Simulation summary

At the r²SCAN+rVV10 level, BN:H glass (37 at.% B, 32 at.% N and 31 at.% H, 2.405 g/cc) (remark: a learned potential made the glass; the glass is under strong stress) shows a minimum thermal conductivity at 300 K (Cahill-Pohl model) of 2.0 W/(m K), a Cahill minimum lattice thermal conductivity κ_min at high temperature of 4.3 W/(m K), a longitudinal sound speed c_L of 11.9 km s⁻¹ and a shear wave speed of 6.85 km s⁻¹.

At the r²SCAN+rVV10 level, Al–K–Ca–Si–O glass (17.1 at.% Al, 11.2 at.% K, 9.4 at.% Ca, 7.2 at.% Si and 55.1 at.% O) (remark: a learned potential made the glass) shows a minimum thermal conductivity at 300 K (Cahill-Pohl model) of 0.94 W/(m K), a Cahill minimum lattice thermal conductivity κ_min at high temperature of 1.1 W/(m K), a longitudinal sound speed c_L of 5.49 km s⁻¹ and a shear wave speed of 3.06 km s⁻¹.

At the r²SCAN+rVV10 level, GeSbTeSe glass (atomic ratio Ge:Sb:Te:Se = 8:27:8:57) (remark: a learned potential made the glass; its conductivities tend to be high) shows a minimum thermal conductivity at 300 K (Cahill-Pohl model) of 0.25 W/(m K), a Cahill minimum lattice thermal conductivity κ_min at high temperature of 0.26 W/(m K), a longitudinal sound speed c_L of 2.21 km s⁻¹ and a shear wave speed of 1.19 km s⁻¹.

At the r²SCAN+rVV10 level, amorphous Si71Ca29 oxynitride with 66% N (remark: a learned potential made the glass) shows a minimum thermal conductivity at 300 K (Cahill-Pohl model) of 1.3 W/(m K), a Cahill minimum lattice thermal conductivity κ_min at high temperature of 1.7 W/(m K), a longitudinal sound speed c_L of 7.65 km s⁻¹ and a shear wave speed of 4.35 km s⁻¹.

At the r²SCAN+rVV10 level, SiB:H glass (6 at.% Si, 60 at.% B and 34 at.% H, 1.976 g/cc) (remark: a learned potential made the glass) shows a minimum thermal conductivity at 300 K (Cahill-Pohl model) of 1.9 W/(m K), a Cahill minimum lattice thermal conductivity κ_min at high temperature of 3.3 W/(m K), a longitudinal sound speed c_L of 10.1 km s⁻¹ and a shear wave speed of 5.86 km s⁻¹.

At the r²SCAN+rVV10 level, Si–Mg–O–N glass (26.4 at.% Si, 17.6 at.% Mg, 27.5 at.% O and 28.6 at.% N) (remark: a learned potential made the glass) shows a minimum thermal conductivity at 300 K (Cahill-Pohl model) of 1.4 W/(m K), a Cahill minimum lattice thermal conductivity κ_min at high temperature of 1.9 W/(m K), a longitudinal sound speed c_L of 8.13 km s⁻¹ and a shear wave speed of 4.64 km s⁻¹.

At the r²SCAN+rVV10 level, Hf–Mg–La–O glass (29.6 at.% Hf, 3.5 at.% Mg, 1.7 at.% La and 65.2 at.% O) (remark: a learned potential made the glass) shows a minimum thermal conductivity at 300 K (Cahill-Pohl model) of 0.90 W/(m K), a Cahill minimum lattice thermal conductivity κ_min at high temperature of 1.0 W/(m K), a longitudinal sound speed c_L of 4.78 km s⁻¹ and a shear wave speed of 2.42 km s⁻¹.

At the r²SCAN+rVV10 level, AgGeAsSe glass (atomic ratio Ag:Ge:As:Se = 22:19:29:30) (remark: a learned potential made the glass; its conductivities tend to be high) shows a minimum thermal conductivity at 300 K (Cahill-Pohl model) of 0.40 W/(m K), a Cahill minimum lattice thermal conductivity κ_min at high temperature of 0.41 W/(m K), a longitudinal sound speed c_L of 3.02 km s⁻¹ and a shear wave speed of 1.51 km s⁻¹.